[HSE06] trigonal Ir2CuAl6 in P-3m1, No. 164: energy of formation = -0.6 eV per atom
[PBEsol] MgZr3Ti2 in P4/mmm: energy of formation = 0.0 eV per atom
[r²SCAN+SOC] tetragonal Ir2AgAuSn8 in I4/mmm, No. 139: energy of formation = -0.1 eV per atom
[PET-OMAD-S (machine-learned potential)] orthorhombic ZrTiPt in Imma, No. 74: energy of formation = -0.8 eV per atom
[optB88-vdW] orthorhombic Li3NbSe2Te2 in Cmm2, No. 35 (remark: doubtful: it includes the strain energy of another functional's geometry): energy of formation = -0.9 eV per atom
[PBEsol] In3YSb2Se6 in Cm: energy of formation = -0.6 eV per atom
[N12] rhombohedral Ge3Te4 in R-3m, No. 166 (remark: doubtful: it includes the strain energy of another functional's geometry): energy of formation = 0.0 eV per atom
[r²SCAN+SOC] monoclinic InGa2AlN2As2 in Cm, No. 8: energy of formation = -0.4 eV per atom
[HSE06] cubic BaSrNb2O6 in Fm-3m, No. 225: energy of formation = -2.9 eV per atom
[WC] BaSnS3 in C2/m (remark: doubtful: it includes the strain energy of another functional's geometry): energy of formation = -1.1 eV per atom
[AM05] monoclinic Cu2ZnAl2Se5 in Cm, No. 8 (remark: doubtful: it includes the strain energy of another functional's geometry): energy of formation = -0.5 eV per atom
[LDA] AlBiO4 in P3121: energy of formation = -1.6 eV per atom
[LDA] cubic Y2CuGa in Fm-3m, No. 225: energy of formation = -0.4 eV per atom
[optB88-vdW] trigonal SrCa2As2 in P-3m1, No. 164: energy of formation = -1.3 eV per atom
[BLYP] ZrTaMoSi6 in P2: energy of formation = -0.1 eV per atom
[vdW-DF-cx] orthorhombic Ga4BSb5 in Imm2, No. 44 (remark: doubtful: it includes the strain energy of another functional's geometry): energy of formation = 0.1 eV per atom
[PET-OMAD-S (machine-learned potential)] GaAlP2 in I-42d: energy of formation = -0.5 eV per atom
[rSCAN] cubic Cu2ZnPd in Fm-3m, No. 225 (remark: doubtful: it includes the strain energy of another functional's geometry): energy of formation = -0.2 eV per atom
[PET-OMat-S+D3(BJ) (machine-learned potential)] monoclinic Sb2Se2BrCl in Cm, No. 8: energy of formation = -0.6 eV per atom
[mBEEF] hexagonal CdTi4SnC2 in P-6m2, No. 187: energy of formation = -0.7 eV per atom
[LDA] NiV in Pm-3m (remark: doubtful): energy of formation = 0.0 eV per atom
[LDA] hexagonal KInO2 in P6_3/mmc, No. 194: energy of formation = -1.9 eV per atom
[PBEsol] YAsO3 in R3m: energy of formation = -2.4 eV per atom
[LDA] cubic KNa2As in Fm-3m, No. 225: energy of formation = -0.4 eV per atom